orthorhombic Ag5 La6 Sc1 (space group Cmmm) by DFT-r2SCAN -> spectral width of the hyperbolic regime 0.00 eV, mean imaginary part of the interband dielectric function from 800 to 2500 nm 46
orthorhombic Al6 Ir1 Pd5 (space group Immm) by DFT-r2SCAN -> spectral width of the hyperbolic regime 0.00 eV, mean imaginary part of the interband dielectric function from 800 to 2500 nm 33
tetragonal Al1 Ca2 Ge4 Pt3 (space group P-4m2) by DFT-r2SCAN -> spectral width of the hyperbolic regime 0.00 eV, mean imaginary part of the interband dielectric function from 800 to 2500 nm 30
Mg5Au2 (space group C2/c) by DFT-r2SCAN -> spectral width of the hyperbolic regime 0.00 eV, mean imaginary part of the interband dielectric function from 800 to 2500 nm 67
Y2PdCu2 (space group C2/m) by DFT-r2SCAN -> spectral width of the hyperbolic regime 0.00 eV, mean imaginary part of the interband dielectric function from 800 to 2500 nm 40
tetragonal Ag1 Th2 (space group I4/mcm) by DFT-r2SCAN -> spectral width of the hyperbolic regime 0.00 eV, mean imaginary part of the interband dielectric function from 800 to 2500 nm 71
Ca2MgPt2Al3 (space group Cm) by DFT-r2SCAN -> spectral width of the hyperbolic regime 0.00 eV, mean imaginary part of the interband dielectric function from 800 to 2500 nm 34
hexagonal Al3 Mg1 Y5 (space group P6_3/mcm) by DFT-r2SCAN -> spectral width of the hyperbolic regime 0.00 eV, mean imaginary part of the interband dielectric function from 800 to 2500 nm 36
tetragonal Ca1 In7 Pt2 (space group I4/mmm) by DFT-r2SCAN -> spectral width of the hyperbolic regime 0.00 eV, mean imaginary part of the interband dielectric function from 800 to 2500 nm 43
tetragonal Ca2 Ni1 Pd3 Sb4 (space group P-4m2) by DFT-r2SCAN -> spectral width of the hyperbolic regime 0.00 eV, mean imaginary part of the interband dielectric function from 800 to 2500 nm 34
rhombohedral Au4 Mg2 Sc1 Y1 (space group R-3m) by DFT-r2SCAN -> spectral width of the hyperbolic regime 0.00 eV, mean imaginary part of the interband dielectric function from 800 to 2500 nm 27
tetragonal Ag1 Cu1 Zn2 (space group I-4m2) by DFT-r2SCAN -> spectral width of the hyperbolic regime 0.00 eV, mean imaginary part of the interband dielectric function from 800 to 2500 nm 22
LaNi2GaSn (space group P4/nmm) by DFT-r2SCAN -> spectral width of the hyperbolic regime 0.00 eV, mean imaginary part of the interband dielectric function from 800 to 2500 nm 26
tetragonal Au4 Ga1 Zn3 (space group I4/mmm) by DFT-r2SCAN -> spectral width of the hyperbolic regime 0.00 eV, mean imaginary part of the interband dielectric function from 800 to 2500 nm 31
tetragonal Ga1 Ni1 Pd1 (space group P4/nmm) by DFT-r2SCAN -> spectral width of the hyperbolic regime 0.00 eV, mean imaginary part of the interband dielectric function from 800 to 2500 nm 23
tetragonal Rh4 Ti1 Zr3 (space group P4/mmm) by DFT-r2SCAN -> spectral width of the hyperbolic regime 0.00 eV, mean imaginary part of the interband dielectric function from 800 to 2500 nm 40
tetragonal Mo3 V4 W4 (space group I4/mmm) by DFT-r2SCAN -> spectral width of the hyperbolic regime 0.00 eV, mean imaginary part of the interband dielectric function from 800 to 2500 nm 41
tetragonal Pd1 Y5 Zn4 (space group P4/mmm) by DFT-r2SCAN -> spectral width of the hyperbolic regime 0.00 eV, mean imaginary part of the interband dielectric function from 800 to 2500 nm 25
RhCuGa2 (space group Cmme) by DFT-r2SCAN -> spectral width of the hyperbolic regime 0.00 eV, mean imaginary part of the interband dielectric function from 800 to 2500 nm 23
YPdAs2 (space group I4/mmm) by DFT-r2SCAN -> spectral width of the hyperbolic regime 0.00 eV, mean imaginary part of the interband dielectric function from 800 to 2500 nm 41
YRu3B2 (space group P6/mmm) by DFT-r2SCAN -> spectral width of the hyperbolic regime 0.00 eV, mean imaginary part of the interband dielectric function from 800 to 2500 nm 43
rhombohedral Ag2 In7 La3 (space group R-3m) by DFT-r2SCAN -> spectral width of the hyperbolic regime 0.00 eV, mean imaginary part of the interband dielectric function from 800 to 2500 nm 40
monoclinic Ca3 Cu2 Ga4 (space group C2/m) by DFT-r2SCAN -> spectral width of the hyperbolic regime 0.00 eV, mean imaginary part of the interband dielectric function from 800 to 2500 nm 33
orthorhombic Ba3 Mg3 Zn8 (space group Immm) by DFT-r2SCAN -> spectral width of the hyperbolic regime 0.00 eV, mean imaginary part of the interband dielectric function from 800 to 2500 nm 53